First-principles data

## bare c-TaN(100) (distorted), reaction [C4H12NSi]* + Hf(NMe2)4 → NMe2* + [C4H12NSi]Hf(NMe2)3* (Hf(NMe2)4 = tetrakis(dimethylamido)hafnium) at a full inhibitor layer of bis(dimethylamino)dimethylsilane (bound by SiMe2(NMe2)2 → SiC4H12N* + C2H6N*; 1.3 per nm²), 1.54 nm² periodic slab model
optB88-vdW//r²SCAN+rVV10 results
remark: not checked against measurements; from a constrained structure, not a true saddle; its electronic state is in doubt; the ideal slab's distortion is peculiar to this cell
ΔE_TS (vs. separated reactants): 2.47 eV
activation energy from the adsorbed state: 3.52 eV

## a-Al₂O₃ with an OH site density of 7.2 sites/nm², reaction Ru(dmpd)2 → Ru(dmpd)* + dmpd* (Ru(dmpd)2 = bis(2,4-dimethylpentadienyl)ruthenium), 2.22 nm² periodic slab model
ωB97M-V//r²SCAN+rVV10 results
remark: not checked against measurements; one patch of a glass that a learned potential made; other bonds change too; the slab has a lower form
annealed-surface reaction energy, separated reactants to adsorbed products: 1.00 eV

## Si₀.₅Ge₀.₅(100) with Si–Ge dimers each carrying OH on the Si and H on the Ge, the OH alternating sides along the row, reaction HfCl4 → HfCl3* + Cl* (opening one of the surface's Si-Si bonds), surface cell area 1.22 nm², p = 10 Pa
transition-state theory on optB88-vdW//r²SCAN+rVV10 results
remark: r2SCAN+rVV10 missed its lab check on sticking probabilities; a lower path may exist; one random arrangement of the alloy; the product can fall back, so it assumes a further step that takes 1 s; with estimated vibrations
log10(net TOF / s⁻¹) at 150 °C, without competing reactions: -28.0
log10(net TOF / s⁻¹) at 250 °C, without competing reactions: -24.9
log10(net TOF / s⁻¹) at 350 °C, without competing reactions: -23.1
log10(net TOF / s⁻¹) at 450 °C, without competing reactions: -21.8

## bare tungsten(110), reaction HfCl4 → HfCl3* + Cl* at a full inhibitor layer of 1-octanethiol (bound by OctSH → C8H17S* + ½ H2; 6.1 per nm²), 1.48 nm² periodic slab model
r²SCAN+rVV10 results
remark: not checked against measurements
reaction energy with the products still adsorbed, referenced to the separated reactants: 2.38 eV

## hydroxylated (0001) face of hexagonal wurtzite ZnO with OH in bridging positions at 5.6 groups per nm², reaction [C6H5N]H* + Hf(NMe2)4 → [C6H5N]Hf(NMe2)3* + HNMe2 (Hf(NMe2)4 = tetrakis(dimethylamido)hafnium) at a full inhibitor layer of aniline (bound by aniline + OH* → C6H6N* + H2O; 4.9 per nm²), surface cell area 1.44 nm², p = 10 Pa
transition-state theory on rev-vdW-DF2//r²SCAN+rVV10 results
remark: not checked against measurements; from a constrained structure, not a true saddle; the final products' energy is unknown; the polar slab has an unscreened field; with estimated vibrations
log10(net TOF / s⁻¹) at 150 °C, without competing reactions: -92.9
log10(net TOF / s⁻¹) at 250 °C, without competing reactions: -76.6
log10(net TOF / s⁻¹) at 350 °C, without competing reactions: -65.5

## (0001)-oriented β-Si₃N₄ surface functionalized with chlorine at 6.0 atoms/nm² and NH at 6.0 groups/nm², HfCl4 adsorbed, 1.50 nm² periodic slab model
r²SCAN+rVV10 results
remark: not checked against measurements
adsorption energy for molecular (undissociated) adsorption, negative if favourable: -0.33 eV

## clean TiN(100), reaction [C6H6N]* + Ru(chd)(CO)3 → [C6H6N]Ru(chd)(CO)2* + CO (Ru(chd)(CO)3 = tricarbonyl(1,3-cyclohexadiene)ruthenium) at a full inhibitor layer of aniline (bound by aniline → C6H6N* + ½ H2; 4.5 per nm²), less one molecule per cell,, 1.78 nm² periodic slab model
optB88-vdW//r²SCAN+rVV10 results
remark: not checked against measurements
reaction energy with the products still adsorbed, referenced to the separated reactants: 0.57 eV

## hydroxylated monoclinic ZrO2(-111), with 4.5 bridging OH per nm², carrying the product of Mo(PhEt)2 → Mo(PhEt)* + PhEt, H2 adsorbed, 1.33 nm² periodic slab model
rev-vdW-DF2//r²SCAN+rVV10 results
remark: not checked against measurements; the precursor's own reaction is doubtful
adsorption energy for molecular (undissociated) adsorption, negative if favourable: -0.21 eV

## OH-covered m-HfO₂(-111) (terminal hydroxyls: 2.3 nm⁻², bridging hydroxyls: 2.3 nm⁻²), reaction [C4H9S]* + MoO2Cl2 → Cl* + [C4H9S]MoO2Cl at a full inhibitor layer of butanethiol (bound by BuSH + OH* → C4H9S* + H2O; 3.8 per nm²), 1.31 nm² periodic slab model
optB88-vdW//r²SCAN+rVV10 results
remark: not checked against measurements
reaction energy to the fully separated products, referenced to the separated reactants: 0.56 eV

## bare (001) surface of tetragonal β-Mo₂N-type W₂N, MoO2Cl2 adsorbed on a full inhibitor layer of (dimethylamino)trimethylsilane (bound by SiMe3(NMe2) → SiC5H14N* + ½ H2; 2.0 per nm²), 1.46 nm² periodic slab model
rev-vdW-DF2//r²SCAN+rVV10 results
remark: not checked against measurements; its electronic state is in doubt; the slab has a lower form
adsorption energy for molecular (undissociated) adsorption, negative if favourable: -5.39 eV

## bare Cu(111), reaction Si(OH)(OtBu)3 → C12H27O4Si* + H* (by C-H scission; Si(OH)(OtBu)3 = tris(tert-butoxy)(hydroxy)silane), 1.48 nm² cell
RPBE//r²SCAN+rVV10 results
remark: not checked against measurements
annealed-surface reaction energy, separated reactants to adsorbed products: 2.25 eV

## 4H-SiC(0001) surface with each outermost Si atom capped by a single H, reaction Si-H* + Hf(NEtMe)4 → Si-Hf(NEtMe)3* + HNEtMe (Hf(NEtMe)4 = tetrakis(ethylmethylamido)hafnium), surface cell area 1.56 nm², p = 10 Pa
transition-state theory on rev-vdW-DF2//r²SCAN+rVV10 results
remark: this method missed its lab check on sticking probabilities; a lower path may exist; on the hexagonally stacked one of this polytype's two terraces; the saddle may be that of another motion
activation energy of the reaction from the adsorbed state, from the local Arrhenius slope at 250 °C: 1.82 eV
log10(k/s⁻¹) from the adsorbed state at 250 °C: -7.4
log10 k_r (reverse reaction, k_r in s⁻¹) at 250 °C: 1.7
log10 of the probability of reaction per gas-surface collision at 250 °C: -21.3